First-principles data

Formula	Symmetry	Theory	Formation energy from the elements [eV per atom]
Au2S	#224	HSEsol	-0.07